First-principles data

Crystal; Symmetry; Theory; Hole effective mass (harmonic mean over directions) [m_e]
tetragonal HfS8Sn2Zr; I-4m2; GGA-PBEsol; 0.677